Q: What does r²SCAN+rVV10 give for HfO₂ in the monoclinic P21/c phase with cation-site fractions of 6.25% Y and 3.12% Ti and a compensating O-site vacancy fraction of 1.56% (σ = 0, single SQS configuration, Hf₂₉Y₂TiO₆₃) (remark: not checked against measurements)?
A: The isotropic aggregate bulk modulus, (KV + KR)/2 is 190 GPa and the modulus of rigidity (Hill average) is 98 GPa.